{"formula": "monoclinic HfO2", "sg": "P21/c", "case": "(W_Hf + Al_Hf) complex, charge -2, spin 3/2, about C1 symmetry, nucleus: W with 6 O at 2.02 to 2.23 Å, part of the defect and with the most spin", "xc": "DD-PBE0 on HSE06 geometries", "remark": "transition-metal guests' couplings missed their lab check; much of the isotropic part may be the PAW potential's error; the PAW potential made test molecules' isotropic parts too large; the orbital term is left out, and may be large; the isotropic part lacks core polarization", "¹⁸³W isotropic hyperfine coupling constant [MHz]": -181}
{"formula": "ZrHfO4", "sg": "Pc", "case": "(V_Zr + W_Hf) complex, polar orthorhombic phase, Hf and Zr in alternate (001) planes, charge -1, spin 1/2, about C1 symmetry, nucleus: W with 7 O at 1.82 to 2.38 Å, part of the defect, 4.86 Å from the atom with the most spin", "xc": "HSE06 hybrid DFT", "remark": "transition-metal guests' couplings missed their lab check; this charge is never the stable one; the PAW potential made test molecules' isotropic parts too large; the isotropic part lacks core polarization; in a test radical the isotropic part was over 25% off the all-electron value", "¹⁸³W isotropic hyperfine coupling constant [MHz]": -0.03}
{"formula": "ZnGaInO4", "sg": "P2/m", "case": "(W_In + Mg_Zn) complex, Ga and Zn ordered in rows, charge +2, spin 1/2, on the In site with 6 O at a mean 2.19 Å, about C1 symmetry, nucleus: W with 6 O at 1.92 to 2.04 Å, part of the defect and with the most spin", "xc": "PBEsol on HSE06 geometries", "remark": "transition-metal guests' couplings missed their lab check; sensitive to the k-mesh; much of the isotropic part may be the PAW potential's error; the PAW potential made test molecules' isotropic parts too large; the orbital term is left out, and may be large; the isotropic part lacks core polarization", "¹⁸³W isotropic hyperfine coupling constant [MHz]": -1.65}